Compound; Symmetry; Case; Theory; Remark; Result
MgZnSi2P4; I-4; (001) surface plane, terminated by a half layer of MgSi over 2 P, from the bulk band edges; DFT-r2SCAN; -; VBM depth below vacuum 4.8 eV
Ir3Si5; P2_1/c; neutral iridium vacancy (V_Ir), 4e site (0.05, 0.25, 0.26), under Ir-rich conditions; DFT-r2SCAN; -; formation enthalpy 4.2 eV
Ba2CrNbO6; P6_3/mmc; (10-10) surface plane, terminated by a half layer of O over Ba3Nb2O2, from the bulk band edges; DFT-HSE06; -; VBM depth below vacuum 6.1 eV
α-quartz SiO2; P3_221; substitutional carbon on the oxygen site adjacent to substitutional fluorine on the oxygen site (C_O–F_O); DFT-r2SCAN; "C_O–F_O(0) has rearranged away from the named sites; C_O–F_O(-1) has rearranged away from the named sites"; (−/0) acceptor level above the valence band 3.64 eV